Computed values

amorphous Ga-Zn oxide (Ga:Zn = 5:1), H atom (neighbours Ga at 1.68 Å (which has 2 O), Ga at 1.74 Å (4 O); nearest O at 2.52 and 2.67 Å) at an O vacancy holding one H (charge 0; as H on metal; the missing O was bonded to 3 Ga; nearest metals Ga at 1.6 Å, Ga at 1.8 Å, Ga at 2.3 Å, Ga at 3.4 Å and Ga at 3.5 Å) by LAK on r2SCAN geometries (remark: not checked against measurements; a learned potential made the glass; this form is never the stable one in HSE06) → isotropic ¹H hyperfine coupling 138 MHz, principal ¹H hyperfine value (smallest in size) 132 MHz, principal ¹H hyperfine value (middle in size) 135 MHz, principal ¹H hyperfine value (largest in size) 146 MHz
InGaZnO4 (amorphous, low density, 5.53 g/cm³), H atom (neighbours Zn at 1.67 Å (which has 4 O), Zn at 1.72 Å (4 O); nearest O at 2.24 and 2.48 Å) with the most spin in its sphere at interstitial H (charge 0; as H on metal; nearest metals Zn at 1.7 Å, Zn at 1.7 Å, Ga at 3.0 Å, Zn at 3.3 Å and In at 3.4 Å) by LAK on r2SCAN geometries (remark: a learned potential made the glass; the structure isn't a minimum in HSE06; this form is never the stable one in HSE06) → isotropic ¹H hyperfine coupling 586 MHz, principal ¹H hyperfine value (smallest in size) 584 MHz, principal ¹H hyperfine value (middle in size) 585 MHz, principal ¹H hyperfine value (largest in size) 587 MHz
a-InGaZnO (In:Ga:Zn = 1:3:2), H atom (neighbours Zn at 1.60 Å (which has 3 O), Ga at 1.95 Å (4 O); nearest O at 2.46 and 2.52 Å) at an O vacancy holding one H (charge 0; as H on metal; the missing O was bonded to 2 Ga and 1 Zn; nearest metals Ga at 1.9 Å, Zn at 1.9 Å, Ga at 2.5 Å, Ga at 3.2 Å and In at 3.4 Å) by HSE06 on r2SCAN geometries (remark: not checked against measurements; a learned potential made the glass; this form is never the stable one in HSE06) → isotropic ¹H hyperfine coupling 7.9 MHz, principal ¹H hyperfine value (smallest in size) 6.7 MHz, principal ¹H hyperfine value (middle in size) 7.2 MHz, principal ¹H hyperfine value (largest in size) 9.9 MHz
amorphous indium-zinc oxide (1:2 In:Zn), H atom (neighbours Zn at 1.77 Å (which has 4 O), Zn at 1.81 Å (5 O), Zn at 1.94 Å (4 O); nearest O at 2.25 and 2.30 Å) with the most spin in its sphere at interstitial H (charge 0; as H on metal; nearest metals Zn at 1.8 Å, Zn at 1.8 Å, Zn at 1.9 Å, Zn at 2.8 Å and In at 3.2 Å) by LAK on r2SCAN geometries (remark: a learned potential made the glass; this form is never the stable one in HSE06) → isotropic ¹H hyperfine coupling 729 MHz, principal ¹H hyperfine value (smallest in size) 728 MHz, principal ¹H hyperfine value (middle in size) 730 MHz, principal ¹H hyperfine value (largest in size) 731 MHz
a-InGaZnO (In:Ga:Zn = 2:1:1), H that isn't a hydroxyl's at an O vacancy holding one H (charge 0; with one electron trapped on metals) by LAK on r2SCAN geometries (remark: not checked against measurements; a learned potential made the glass; such forms are almost never the stable ones; some sites may ionize in a larger cell; some sites ionize in HSE06) → isotropic ¹H hyperfine coupling (mean over 4 sites) 79 MHz, isotropic ¹H hyperfine coupling (lowest of 4 sites) 9 MHz, isotropic ¹H hyperfine coupling (highest of 4 sites) 215 MHz, scatter (1σ) of the isotropic ¹H hyperfine coupling (over 4 sites) 96 MHz